With PBE+rVV10L, we obtain for a sheet of GeBiInTe4 (space group R3m, No. 160) (N = 2 layers) (remark: doubtful) an ionization potential (IP) of 4.79 eV.